Computed values

a neutral Te atom interacting with a second neutral Te atom in vacuum (lowest electronic state found, unrestricted calculation) was studied in scalar-relativistic r2SCAN, where its difference between the numbers of majority- and minority-spin electrons at 0.8 Å equals 2, its difference between the numbers of majority- and minority-spin electrons at 0.9 Å equals 2, its difference between the numbers of majority- and minority-spin electrons at 1 Å equals 2, its difference between the numbers of majority- and minority-spin electrons at 1.1 Å equals 2, its difference between the numbers of majority- and minority-spin electrons at 1.2 Å equals 2 and its difference between the numbers of majority- and minority-spin electrons at 1.3 Å equals 2.